DFT results

LAK gives ZnPt2Ni (P4/mmm) (on the lattice of NiCu2Zn) (remark: doubtful) a mean Fermi speed of 5.301 10⁵ m/s.
r²SCAN predicts that GaAlZn3CdNa2Te8 (P1) has a direction-averaged hole mass m_h (harmonic mean) of 0.398 mₑ, a VRH shear modulus G of 12.76 GPa, a Hill Young's modulus E_H of 34.29 GPa, a Poisson's ratio (Voigt–Reuss–Hill average) of 0.344 and a polycrystalline longitudinal sound velocity of 3.365 km s⁻¹.
r²SCAN gives CsK2Cu3As2 (R-3m) an a-axis lattice constant of 5.856 Å, a cell length c of 20.99 Å, a crystallographic density D_x of 4.407 g/cm^3, an average distance from each atom to its closest neighbor of 2.777 Å, a shortest Cu–neighbor distance in the first coordination shell of 2.336 Å and a maximum first-shell bond length around copper of 2.336 Å.
LDA gives Na5CsH4F2 (Cmmm) a heat of formation of -1.13 eV per atom.
r2SCAN+rVV10 gives Ge2Se3 (R-3) a wavenumber of the lowest-lying optical phonon at the Brillouin zone centre (negative if imaginary) of 44.83 1/cm.
r2SCAN+rVV10 gives SnMoS4 (Cm) (+4.5% biaxial strain in the (100) plane) (remark: doubtful: this method may have relaxed the cell to another structure than the given one) a volume per atom of 22.4 Å³/atom.
r2SCAN+D3(BJ) gives Ru2Si3 (I4/mmm) a mean density of states in a window of roughly ±0.2 eV centred on E_F of 0.400 states/eV per atom, an electron spin polarization in an energy window around E_F of -15.01 % and a largest local spin magnetic moment μ_spin of 0.580 μB.
PBEsol gives NbLu2PO8 (P-42m) a static dielectric constant ε_0 of 17.4.